Calculated properties

| Formula | Space group | System | Functional | Result | experimental value |
|---|---|---|---|---|---|
| Y13Mg2 | C2/m | - | r2SCAN meta-GGA | D_calc 4.15 g cm⁻³; signed distance to the hull of all other phases (positive above) 57 meV per atom; atomisation energy per atom 3.79 eV atom⁻¹; density of states at the Fermi level 1.08 per eV per atom | - |
| Nb16Cl | P4/mmm | no spin | r2SCAN meta-GGA | D_calc 8.16 g cm⁻³; atomisation energy per atom 6.07 eV atom⁻¹; density of states at the Fermi level 1.021 per eV per atom | - |
| BaLiSb | P6_3/mmc | - | r2SCAN meta-GGA | D_calc 4.58 g cm⁻³; signed distance to the hull of all other phases (positive above) -66 meV per atom; atomisation energy per atom 3.20 eV atom⁻¹ | - |
| orthorhombic sodium tantalate | Pnma | - | r2SCAN meta-GGA | D_calc 7.15 g cm⁻³; signed distance to the hull of all other phases (positive above) -56 meV per atom; atomisation energy per atom 6.41 eV atom⁻¹ | density = 7.119 g/cm³ (perovskite type, X-ray cell volume) |